First-principles data

[SevenNet-l3i5 (machine-learned potential)] tetragonal Zr4MgSr3O12 (space group P-42m) (remark: without LO-TO splitting): highest optical phonon frequency at Γ = 800 cm-1